Computed values

Compound; Case; Functional; Remark; Result
Ir(hfac)(CO)2* → Ir(hfac)(CO)* + CO* on Ir(111) with 7.4 Si atoms nm⁻² preadsorbed; 1.61 nm² cell, hfac: hexafluoroacetylacetonate; rev-vdW-DF2; "this method missed its lab check on clean surfaces' barriers; the surface itself rearranges; the barrier may be too high, as the path starts above the reactants' lowest state"; activation barrier from the adsorbed reactant 1.79 eV
reaction Ru(acac)3* → Ru(acac)2* + acac* on Ru(0001) precovered with 5.7 CO per nm²; 1.59 nm² cell, acac: acetylacetonate; optB88-vdW//rev-vdW-DF2; "the same calculation in rev-vdW-DF2 missed its lab check on clean surfaces' barriers; the path may rise further; only an estimate, as no saddle converged"; activation barrier from the adsorbed reactant 0.96 eV
the reaction CCO* → C2* + O* on Rh(100); -; optB88-vdW//rev-vdW-DF2; the same calculation in rev-vdW-DF2 missed its lab check; activation barrier from the adsorbed reactant 2.55 eV
SiH2I2* → SiH2I* + I* step on Co/Si-terminated CoSi(100) carrying 0.6 preadsorbed 1,4-diisopropyl-1,4-diazabutadiene (iPr-dad) ligands per nm²; 1.56 nm² cell, iPr-dad: 1,4-diisopropyl-1,4-diazabutadiene; optB88-vdW//rev-vdW-DF2; "the same calculation in rev-vdW-DF2 missed its lab check on clean surfaces' barriers; an adsorbed state may be short-lived; it may split as it lands"; activation barrier from the adsorbed reactant 0.15 eV
reaction Ni(EtCp)2* → Ni(EtCp)* + (EtCp)* on Al/Ni-terminated NiAl(110) precovered with 7.3 CH3 per nm²; 1.64 nm² cell; rev-vdW-DF2; "this method missed its lab check on clean surfaces' barriers; the barrier may be too high, as the path starts above the reactants' lowest state; a lower path, on which other bonds change too, may exist"; "activation barrier from the adsorbed reactant 2.52 eV; energy of the transition state relative to the gas-phase reactant 1.77 eV"
reaction Al(C2H5)(MeCp)* → Al(MeCp)* + C2H5* on Al-terminated D023-ZrAl3(110); -; RPBE//rev-vdW-DF2; -; activation barrier from the adsorbed reactant 0.18 eV
the reaction Si3H8* → SiH3SiH2SiH2* + H* on Si-terminated tetragonal WSi2(112) precovered with 12.9 O per nm²; 1.24 nm² cell; rev-vdW-DF2; "this method missed its lab check on clean surfaces' barriers; the surface itself rearranges; it may split as it lands; may include a further rebuilding of the surface"; activation barrier from the adsorbed reactant 1.22 eV
formation of cyclo[CCCHCHCH]* and H* from cyclo[CCHCHCHCH]* on the Sc/Si-terminated ScSi(010) slab (bulk axes c < a < b); -; optB88-vdW//rev-vdW-DF2; the same calculation in rev-vdW-DF2 missed its lab check; activation barrier from the adsorbed reactant 1.26 eV
reaction Al(hfac)I2* → AlI2* + hfac* on Al/Cu-terminated η2-CuAl(001) (axes b < c < a); hfac: hexafluoroacetylacetonate; r²SCAN+rVV10//rev-vdW-DF2; "the same calculation in rev-vdW-DF2 missed its lab check; DFT didn't follow the whole path"; "activation barrier from the adsorbed reactant 0.88 eV; energy of the transition state relative to the gas-phase reactant -2.31 eV"
elementary step MoP(PF3)3* → MoP(PF3)2* + PF3* on the Mo/N termination of β-Mo2N(001); -; rev-vdW-DF2; "this method missed its lab check; the program warned about an electronic state; only an estimate, as no saddle converged; the top lies below the separated reactants or products"; activation barrier from the adsorbed reactant 0.15 eV
the reaction SiOC(CH3)(CHC(CH3)(O))* → acac* + Si* on Co/Si-terminated CoSi2(110); acac: acetylacetonate; rev-vdW-DF2; this method missed its lab check; activation barrier from the adsorbed reactant 0.35 eV
the reaction AlCl3* → AlCl2* + Cl* on Al-terminated RuAl(100) precovered with 13.0 F per nm²; 1.07 nm² cell; optB88-vdW//rev-vdW-DF2; "the same calculation in rev-vdW-DF2 missed its lab check on clean surfaces' barriers; the surface itself rearranges; the layer rearranges into a higher form than its reference, and a lower one may exist; the barrier may be too high, as the path starts above the reactants' lowest state; the saddle has no imaginary mode on a rigid slab"; activation barrier from the adsorbed reactant 0.38 eV